TaNi2Pt [I4/mmm] / DFT-r2SCAN / net magnetization: 0.00 μB per atom
NaCa$_2$LaFe$_2$O$_6$(TeO$_3$) [P2$_1$] / DFT-r2SCAN / bulk modulus B: 45 GPa